Computed values

[GAM] Ta8VCrC8 (P4/m) (remark: doubtful: it includes the strain energy of another functional's geometry): energy of mixing ΔE_mix (reference states: Ta4CrC4 and Ta4VC4, both in space group I4/m) = -1.910 meV per atom